At the PBEsol level, Mn(Co) (next to 2 Co, 2 Fe, 6 Ni and 2 Pt) in monoclinic FeCo3PtNi3 in P2/m (1 in 12) shows a DOS within ~0.4 eV of EF of 1.105 states/eV per atom, a spin polarization P close to the Fermi level of -46.57 %, a net μ_spin per cell of 41.49 Bohr magnetons and a maximum site-projected spin moment of 3.038 Bohr magnetons. According to vdW-DF-cx, L12 VCo3 has a DOS within ~0.4 eV of EF of 1.028 states/eV per atom.